formula  case  theory  remark  result
free pair of neutral rhodium and antimony atoms  lowest electronic state found, spin-unrestricted  scalar-relativistic LDA  unlike r2SCAN's  net number of unpaired spins (0.45 Å apart) 0.00; net number of unpaired spins (0.6 Å apart) 2
free pair of neutral yttrium and lutetium atoms  lowest electronic state found, spin-unrestricted  scalar-relativistic PBE0  unlike r2SCAN's  net number of unpaired spins (1.2 Å apart) 4; net number of unpaired spins (1.8 Å apart) 0.00; net number of unpaired spins (2.2 Å apart) 0.00
free pair of neutral sulfur and scandium atoms  lowest electronic state found, spin-unrestricted  scalar-relativistic r2SCAN  -  net number of unpaired spins (0.45 Å apart) 1; net number of unpaired spins (0.5 Å apart) 1; net number of unpaired spins (0.6 Å apart) 3; net number of unpaired spins (0.7 Å apart) 5; net number of unpaired spins (0.8 Å apart) 3; net number of unpaired spins (0.9 Å apart) 3
free pair of neutral hafnium and tantalum atoms  lowest electronic state found, spin-unrestricted  scalar-relativistic r2SCAN  -  net number of unpaired spins (0.4 Å apart) 1; net number of unpaired spins (0.45 Å apart) 5; net number of unpaired spins (0.5 Å apart) 1; net number of unpaired spins (0.6 Å apart) 1; net number of unpaired spins (0.7 Å apart) 1; net number of unpaired spins (0.8 Å apart) 1
an isolated pair of neutral Tc and Cd atoms  lowest electronic state found, spin-unrestricted  scalar-relativistic ωB97M-V  unlike r2SCAN's  net number of unpaired spins (0.8 Å apart) 1; net number of unpaired spins (1.3 Å apart) 1; net number of unpaired spins (1.6 Å apart) 1
free pair of neutral tin and platinum atoms  lowest electronic state found, spin-unrestricted  scalar-relativistic ωB97M-V  unlike r2SCAN's  net number of unpaired spins (0.6 Å apart) 2
free pair of neutral potassium and bromine atoms  lowest electronic state found, spin-unrestricted  scalar-relativistic r2SCAN  -  net number of unpaired spins (2 Å apart) 0.00; net number of unpaired spins (2.2 Å apart) 0.00; net number of unpaired spins (2.4 Å apart) 0.00
free pair of neutral rubidium and iodine atoms  lowest electronic state found, spin-unrestricted  scalar-relativistic r2SCAN  -  net number of unpaired spins (1.3 Å apart) 2; net number of unpaired spins (1.4 Å apart) 2; net number of unpaired spins (1.5 Å apart) 0.00; net number of unpaired spins (1.6 Å apart) 0.00; net number of unpaired spins (1.8 Å apart) 0.00; net number of unpaired spins (2 Å apart) 0.00
an isolated pair of neutral Fe and Cs atoms  lowest electronic state found, spin-unrestricted  scalar-relativistic r2SCAN  -  net number of unpaired spins (0.7 Å apart) 1; net number of unpaired spins (0.8 Å apart) 1; net number of unpaired spins (0.9 Å apart) 1; net number of unpaired spins (1 Å apart) 1; net number of unpaired spins (1.1 Å apart) 1; net number of unpaired spins (1.2 Å apart) 1
free pair of neutral chromium and zirconium atoms  lowest electronic state found, spin-unrestricted  scalar-relativistic CCSD(T)  unlike r2SCAN's  net number of unpaired spins (1.5 Å apart) 0.00
free pair of neutral rubidium and rhenium atoms  lowest electronic state found, spin-unrestricted  scalar-relativistic LDA  unlike r2SCAN's  net number of unpaired spins (1.6 Å apart) 2; net number of unpaired spins (1.8 Å apart) 2
free pair of neutral titanium and gallium atoms  lowest electronic state found, spin-unrestricted  scalar-relativistic r2SCAN  -  net number of unpaired spins (1.2 Å apart) 1; net number of unpaired spins (1.3 Å apart) 1; net number of unpaired spins (1.4 Å apart) 1; net number of unpaired spins (1.5 Å apart) 1; net number of unpaired spins (1.6 Å apart) 1; net number of unpaired spins (1.8 Å apart) 5
free pair of neutral germanium and hafnium atoms  lowest electronic state found, spin-unrestricted  scalar-relativistic Hartree-Fock  unlike r2SCAN's  net number of unpaired spins (1.4 Å apart) 2; net number of unpaired spins (1.5 Å apart) 2; net number of unpaired spins (1.6 Å apart) 2; net number of unpaired spins (1.8 Å apart) 2; net number of unpaired spins (2 Å apart) 2; net number of unpaired spins (2.2 Å apart) 4
an isolated pair of neutral S and Mn atoms  lowest electronic state found, spin-unrestricted  scalar-relativistic r2SCAN  -  net number of unpaired spins (1.8 Å apart) 5
free pair of neutral magnesium and cobalt atoms  lowest electronic state found, spin-unrestricted  scalar-relativistic MP2  unlike r2SCAN's  net number of unpaired spins (1.6 Å apart) 3; net number of unpaired spins (1.8 Å apart) 1
an isolated pair of neutral Y atoms  lowest electronic state found, spin-unrestricted  scalar-relativistic r2SCAN  -  net number of unpaired spins (2.2 Å apart) 0.00; net number of unpaired spins (2.4 Å apart) 4; net number of unpaired spins (2.6 Å apart) 4
free pair of neutral niobium and hafnium atoms  lowest electronic state found, spin-unrestricted  scalar-relativistic r2SCAN  -  net number of unpaired spins (0.8 Å apart) 1; net number of unpaired spins (0.9 Å apart) 1; net number of unpaired spins (1 Å apart) 1; net number of unpaired spins (1.1 Å apart) 1; net number of unpaired spins (1.2 Å apart) 1; net number of unpaired spins (1.3 Å apart) 1
free pair of neutral rhodium and xenon atoms  lowest electronic state found, spin-unrestricted  scalar-relativistic r2SCAN  -  net number of unpaired spins (1.4 Å apart) 1; net number of unpaired spins (1.5 Å apart) 1; net number of unpaired spins (1.6 Å apart) 1; net number of unpaired spins (1.8 Å apart) 1; net number of unpaired spins (2 Å apart) 1; net number of unpaired spins (2.2 Å apart) 1
free pair of neutral rhenium and bismuth atoms  lowest electronic state found, spin-unrestricted  scalar-relativistic Hartree-Fock  unlike r2SCAN's  net number of unpaired spins (0.45 Å apart) 2; net number of unpaired spins (0.5 Å apart) 0.00; net number of unpaired spins (1.5 Å apart) 6; net number of unpaired spins (1.6 Å apart) 6; net number of unpaired spins (1.8 Å apart) 4; net number of unpaired spins (2 Å apart) 4
free pair of neutral gallium and silver atoms  lowest electronic state found, spin-unrestricted  scalar-relativistic MP2  unlike r2SCAN's  net number of unpaired spins (1.3 Å apart) 0.00
free pair of neutral beryllium and manganese atoms  lowest electronic state found, spin-unrestricted  scalar-relativistic r2SCAN  spin-contaminated, so the true ground state's may differ  net number of unpaired spins (1.2 Å apart) 3; net number of unpaired spins (1.3 Å apart) 3; net number of unpaired spins (1.4 Å apart) 3; net number of unpaired spins (1.5 Å apart) 3; net number of unpaired spins (1.6 Å apart) 3; net number of unpaired spins (1.8 Å apart) 5
an isolated pair of neutral Br and Rh atoms  lowest electronic state found, spin-unrestricted  scalar-relativistic ωB97M-V  unlike r2SCAN's  net number of unpaired spins (0.3 Å apart) 2
free pair of neutral hydrogen and niobium atoms  lowest electronic state found, spin-unrestricted  scalar-relativistic r2SCAN  -  net number of unpaired spins (0.6 Å apart) 4; net number of unpaired spins (0.7 Å apart) 4; net number of unpaired spins (0.8 Å apart) 4; net number of unpaired spins (0.9 Å apart) 4; net number of unpaired spins (1 Å apart) 4; net number of unpaired spins (1.1 Å apart) 4
an isolated pair of neutral Cs and Lu atoms  lowest electronic state found, spin-unrestricted  scalar-relativistic LDA  unlike r2SCAN's  net number of unpaired spins (0.45 Å apart) 2; net number of unpaired spins (0.5 Å apart) 2; net number of unpaired spins (1.4 Å apart) 2; net number of unpaired spins (1.5 Å apart) 2; net number of unpaired spins (1.6 Å apart) 2